First-principles data

At the r2SCAN+rVV10 level, an O atom (bonded to C, and to Hf of the surface; one of 3 alike) of intact adsorbed dicobalt hexacarbonyl tert-butylacetylene on hydroxylated monoclinic HfO2 (-111) facet with 2.3 terminal OH and 2.3 μ-OH groups per nm² (adsorbed at an areal density of 0.76/nm²) shows a d(O–C) of 1.15 Å, a r(O_ads–Hf_surf) of 2.62 Å and a height above the topmost non-hydrogen atom of the adsorbate-free surface of 0.9 Å.

According to r2SCAN+rVV10, an O atom (bonded to C and Si) of intact adsorbed Si(OEt)4 on clean monoclinic ZrO2(-111) surface (adsorbed at an areal density of 0.75/nm²) has a d(O–C) of 1.42 Å, a d(O–Si) of 1.68 Å and a height above the topmost non-hydrogen atom of the adsorbate-free surface of 2.9 Å.